Calculated properties

Y4Ni4Si7 (Cmcm)
functional: DFT-r2SCAN
cell volume per atom: 16.5 Å^3/atom

CsNi3O6 (R-3), double counting: following, kelvin: 600
functional: PBEsol+DMFT at 600 K, paramagnetic
Eg (DMFT, paramagnetic): 0.0 eV
DMFT quasiparticle mass enhancement m*/mb: 1.5
γ_DMFT per f.u.: 31.2 mJ/(mol K²)
maximum single-axis long-lived local moment of the paramagnetic phase from DMFT: 0.5 μB
max. local √⟨m_z²⟩ (DMFT): 1.26 μB

Na5Fe6Ge2As4 (Cmm2)
functional: DFT-r2SCAN
E_form: -0.23 eV/atom

Cd2GeSi3As4 (P1)
functional: DFT-HSE06
calculated VBM–CBM gap: 1.37 eV